| crystal | case | method | remark | adsorption energy of the reacted state relative to the gas-phase molecule (negative if exothermic) [eV] |
|---|---|---|---|---|
| Si2Cl6 on the GaN(0001) surface with 3/4 ML NH2 and 1/4 ML NH3 on the top Ga atoms | coverage 0.95 per nm², reacted: split into Si2NH2Cl5 (with NH2 from the surface, unbound) and Cl (on Ga), 1 Si-Cl bond opened | HSE06-D3//r²SCAN+rVV10 | not checked against measurements; the slab has an unscreened polarization field; other products may be lower | -1.74 |